Simulation summary

DFT-r2SCAN predicts that SnTiScC (P-3m1) has a mean Bader basin volume (Sc) of 10.7 Å³, a mean Bader basin volume (Ti) of 10.2 Å³, a mean Bader basin volume (Sn) of 29.2 Å³ and a mean Bader basin volume (C) of 15.8 Å³.
DFT-r2SCAN gives oP10-iron tetraboride a mean Bader charge (Fe) of 0.52 e and a mean Bader charge (B) of -0.13 e.
DFT-r2SCAN gives Al2CoZr3Hf3 (P-62m) a field gradient Vzz (Hf) of 3.42 ×10²¹ V/m², a field gradient's asymmetry (Hf) of 0.89, a quadrupole coupling size (Hf) of 278 MHz, a highest NQR line (Hf) of 54.6 MHz, a field gradient Vzz (Zr) of -8.78 ×10²¹ V/m² and a field gradient's asymmetry (Zr) of 0.37.
DFT-r2SCAN predicts that the 193Ir Mössbauer spectrum of Ba3Ir2Zn (P21/c) has a mean isomer shift against Ir metal of 1.87 mm/s.
DFT-r2SCAN predicts that Ba2Cu2Cd2S5 (C2/m) has an electron effective mass of 0.30 electron masses.
r2SCAN shifted to the HSE06 gap gives scandium hydroxide (R-3) an onset of direct absorption at 1 per μm of 7.27 eV, a computed onset above band gap of 0.11 eV, an onset of direct absorption at 10 per μm of 7.37 eV, a direct absorption at 589 nm of 0.00 per μm and an efficiency of an ideal solar cell 0.5 μm thick by direct absorption of 0.0 %.
r2SCAN+U+rVV10 shifted to the HSE06 gap gives ordered TiBr0.5Cl1.5 (Pmn2_1) a refractive index at long wavelengths of 1.91, an electronic permittivity of 3.65, a refractive index at 589 nm of 1.98, a birefringence at long wavelengths of 0.134, a birefringence at 589 nm of 0.209 and a Abbe number of 11.
DFT-r2SCAN predicts that Na2Ru(NO)(NO2)4(OH)·2H2O (C2/m) has an electron density of states mass of 20 m_e, an effective density of conduction states at 300 K of 2.2e+21 per cm³, a distance to the next conduction band of 0.05 eV, a hole mass of 2.5 m_e, a hole density of states mass of 7.8 m_e and an effective density of valence states at 300 K of 5.5e+20 per cm³.